Simulation summary

[r2SCAN+rVV10//rev-vdW-DF2] reaction Rh(acac)(CO)2* + H* → Rh(CO)2* + Hacac* on Rh(211) precovered with 11.2 H per nm², 1.78 nm² cell, Hacac: acetylacetone (enol), acac: acetylacetonate (remark: the same calculation in rev-vdW-DF2 missed its lab check on clean surfaces' barriers; the barrier may be too low, as DFT didn't follow the whole path; DFT didn't follow the whole path; the slab's lower magnetic state isn't used): Ea relative to separately adsorbed reactants = 0.57 eV